At the DFT-PBE level, NbCo2Ti (P4/mmm) shows a volume per atom of 13.5 A^3/atom.